Calculated properties

DFT (r2SCAN) predicts that a (11-20) slab of KMgNiO6I (space group P312) (5.2 Å film) has an electron affinity (EA) of 5.69 eV.

DFT (LDA) gives a two-dimensional crystal of Sn2Ge2SSe3 (space group Pm) (2 layers) (remark: doubtful) an electron affinity (EA) of 4.38 eV.

PBE+D3 gives a (100) slab of Li2GeO3 (space group Cmc21) (4.8 Å film) an electron affinity (EA) of 2.47 eV.

PBE+D3 gives a (0001) slab of phenacite-type Ge3N4 (4.7 Å film) an electron affinity (EA) of 5.75 eV.

DFT (r2SCAN) predicts that a (010) slab of In3PAsSb (space group Cm) (8.7 Å film) has an electron affinity (EA) of 3.83 eV.

HSE06@PBE predicts that a (100) slab of Al3PSb2 (space group Imm2) (10.5 Å film) has an electron affinity (EA) of 4.23 eV.

WC gives a (001) slab of CsSrBr3 (space group Pnma) (4.0 Å film) an electron affinity (EA) of 1.40 eV.

DFT-PBEsol predicts that a (010) slab of Cd4SeTe3 (space group Cm) (6.9 Å film) has an electron affinity (EA) of 3.87 eV.

DFT-PBE gives a two-dimensional crystal of MoS2 an electron affinity (EA) of 4.34 eV.

DFT (LDA) gives a two-dimensional crystal of Hf2ZrSe6 (space group P-31m) (3 layers) an electron affinity (EA) of 5.42 eV.

DFT-PBE predicts that a two-dimensional crystal of BAs (space group P-6m2) (1 layer) has an electron affinity (EA) of 4.16 eV.

PBE+D3 predicts that a (001) slab of CsGaS2-mC16 (space group C2/c) (8.3 Å film) has an electron affinity (EA) of 2.54 eV.

optB88-vdW gives a (100) slab of t-HfO2 (7.1 Å film) an electron affinity (EA) of 2.47 eV. In the lab, HfO2 (phase not stated) shows an electron affinity of 2.5 eV.

DFT (r2SCAN) predicts that a (11-20) slab of ZnCd2Se2Te (space group P3m1) (8.8 Å film) has an electron affinity (EA) of 3.98 eV.

RPBE gives a (10-10) slab of wurtzite BP (space group P63mc) (8.3 Å film) an electron affinity (EA) of 4.27 eV.

DFT-PBEsol gives the (11-20) surface of ScZnAlO4 (space group R3m) (6.5 Å film) an electron affinity (EA) of 2.80 eV.

DFT-PBEsol predicts that a (100) slab of Pb2SSe (space group P4/nmm) (4.3 Å film) has an electron affinity (EA) of 3.24 eV.

DFT (LDA) predicts that a sheet of Ge2SSe (space group P21/m) (2 layers) has an electron affinity (EA) of 3.79 eV.

DFT-PBEsol predicts that a (11-20) slab of HgPbSTe (space group R3m) (9.6 Å film) has an electron affinity (EA) of 3.96 eV.

PBEsol+U gives a two-dimensional crystal of WMoSO3 (remark: doubtful) an electron affinity (EA) of 4.09 eV.

hybrid DFT (HSE06) predicts that a (110) slab of GaAs (4.0 Å film) has an electron affinity (EA) of 3.39 eV. In the lab, the (110) surface of GaAs (F-43m) shows an electron affinity of 4.07 eV (single crystal, (110) face, photoelectric threshold minus gap).

hybrid DFT (HSE06) gives a (11-20) slab of GaAlSb2 (space group R3m) (6.6 Å film) an electron affinity (EA) of 4.55 eV.

PBEsol+D3 predicts that a two-dimensional crystal of HgSbSe3 has an electron affinity (EA) of 4.87 eV.

HSE06@PBE gives a two-dimensional crystal of MgCdCl4 (space group C2/m) (2 layers) an electron affinity (EA) of 3.39 eV.